Relaxed structures from a DFT study of the reaction CH3CHCH2* → CH2CHCH2* + H* on Si-terminated PtSi(011) (axes b < a < c) precovered with 12.7 Pt per nm²

They can include metastable forms and reference structures, such as a clean host or a free molecule. Learned potentials proposed many of the starting structures, and made any amorphous part.

A slab (Pt68Si48), relaxed in rev-vdW-DF2 with the first 48 atoms held:
116
Lattice="13.2958 0 0 -5.9615 11.8844 0 0 0 27.5" pbc="T T F"
Si 6.135 1.099 6
Si 12.101 1.52 6
Si 1.321 4.07 6
Si 7.286 4.491 6
Si -3.494 7.041 6
Si 2.472 7.462 6
Si 4.988 10.012 6
Si -2.342 10.433 6
Pt 3.877 0.831 6.859
Pt 8.06 2.352 6.859
Pt -0.938 3.802 6.859
Pt 3.245 5.323 6.859
Pt 7.544 6.773 6.859
Pt -1.569 8.294 6.859
Pt 2.729 9.744 6.859
Pt 6.912 11.265 6.859
Pt 10.164 0.376 7.21
Pt 1.167 1.826 7.21
Pt 5.35 3.347 7.21
Pt 9.648 4.797 7.21
Pt 0.535 6.318 7.21
Pt 4.834 7.768 7.21
Pt -4.279 9.289 7.21
Pt 0.019 10.739 7.21
Si 7.906 0.108 8.069
Si 10.422 2.658 8.069
Si 3.091 3.079 8.069
Si 5.607 5.629 8.069
Si -1.723 6.051 8.069
Si 0.793 8.601 8.069
Si 6.758 9.022 8.069
Si -4.021 11.572 8.069
Si 4.608 0.151 9.099
Si 7.124 2.701 9.099
Si -0.206 3.122 9.099
Si 2.31 5.672 9.099
Si 8.275 6.093 9.099
Si -2.505 8.643 9.099
Si 3.461 9.065 9.099
Si 5.977 11.615 9.099
Pt 0.567 0.984 9.958
Pt 4.866 2.433 9.958
Pt 9.049 3.955 9.958
Pt 0.051 5.405 9.958
Pt 4.234 6.926 9.958
Pt 8.533 8.376 9.958
Pt -0.58 9.897 9.958
Pt 3.719 11.347 9.958
Pt 6.968 0.464 10.248
Pt 11.159 1.977 10.241
Pt 6.346 4.943 10.234
Pt -2.663 6.407 10.242
Pt 1.533 7.921 10.224
Pt 5.825 9.386 10.236
Pt -3.288 10.88 10.228
Pt 2.157 3.436 10.258
Si 2.925 1.267 11.127
Si 6.594 7.222 11.133
Si 1.764 10.191 11.145
Si 8.866 1.716 11.187
Si -1.896 4.251 11.164
Si 4.059 4.676 11.203
Si -0.784 7.668 11.182
Si 7.725 10.617 11.207
Si 5.663 1.659 12.24
Si -0.422 1.25 12.33
Si 8.091 4.245 12.347
Si 0.748 4.568 12.273
Si 9.22 7.601 12.299
Si -1.54 10.164 12.321
Si 4.394 10.541 12.262
Si 3.24 7.156 12.353
Pt 10.478 0.924 12.847
Pt 10.1 5.433 12.843
Pt 0.837 6.868 12.783
Pt 5.23 8.368 12.793
Pt 1.61 2.382 12.854
Pt 5.669 3.942 12.86
Pt -3.954 9.891 12.864
Pt 0.464 11.344 12.857
Pt 3.74 0.458 13.186
Pt 7.274 6.382 13.235
Pt 2.474 9.332 13.226
Pt 7.917 2.097 13.337
Pt -1.167 3.39 13.253
Pt 3.006 4.984 13.328
Pt -1.761 8.04 13.34
Pt 6.722 10.999 13.344
Si 4.516 3.442 14.875
Si -0.176 6.547 14.868
Pt 3.705 7.401 14.888
Si 9.724 0.446 15.034
Pt 8.544 4.628 14.991
Si 8.242 9.587 14.961
Pt -1.022 10.527 15.014
Si 2.311 1.11 15.088
Pt 0.021 1.625 15.06
Si 10.791 3.894 15.3
Si 1.206 9.788 15.335
Si 6.029 6.62 15.415
Pt 5.995 9 15.418
Pt 7.348 0.31 15.534
Pt -2.456 6.316 15.563
Pt 8.293 7.291 15.591
Pt 4.565 1.224 15.713
Pt 6.638 2.979 15.701
Pt 2.28 3.434 15.665
Pt -0.256 4.352 15.667
Pt 3.503 10.085 15.651
Pt -2.974 9.064 15.937
Pt 5.766 11.63 15.99
Pt 1.747 6.183 16.135
Pt 9.314 2.357 16.219
Pt 4.435 5.228 16.304
Pt -0.228 8.287 16.341
Pt -4.697 11.375 16.346
